Calculations on defect chalcopyrite cadmium gallium selenide (I$\bar{4}$) with r2SCAN yield a lowest zone-centre optic mode frequency (negative when imaginary) of 64.15 cm^-1.
Calculations on BiLi$_2$SbO$_6$ (P4/m) (pressurized to 12 GPa) with PBE (remark: doubtful) yield a hole eff. mass (directional harmonic avg.) of 1.311 mₑ.
With PBE0, we obtain for GeSi$_3$ (R3m) (biaxially strained by -2.4% in the (0001) plane) a calculated VBM–CBM gap of 1.51 eV.
With PBEsol, we obtain for MgZn5Se6 (Pmm2) a hole eff. mass (directional harmonic avg.) of 0.257 mₑ, an isotropic shear modulus μ (Hill approximation) of 25.70 GPa, a modulus of elasticity (Hill average) of 67.78 GPa, a VRH Poisson's ratio of 0.319 and a longitudinal sound speed in the polycrystalline material of 4.410 km/s.
Calculations on tristrontium tungstate (R$\bar{3}$) with PBEsol yield an E$_{form}$ of -2.80 eV atom⁻¹.
Calculations on CaAl2TiO6 (R32) with r2SCAN yield an a-axis lattice constant of 5.132 Å, a unit-cell edge length c of 12.66 Å, a theoretical density of 4.104 g cm⁻³ and an avg. NN distance r$_{NN}$ of 1.891 Å.
Calculations on Ta5TiC6 (Cmmm) with PET-MAD-S 1.6 (machine-learned potential) (remark: without LO-TO splitting) yield a highest phonon wavenumber at q = 0 (without LO–TO splitting) of 630 cm^-1.
Calculations on AlGa$_2$P$_2$As (P3m1) with PBE yield an a-axis lattice constant of 3.949 Å, a unit-cell edge length c of 9.673 Å, a theoretical density of 3.856 g cm⁻³ and an avg. NN distance r$_{NN}$ of 2.397 Å.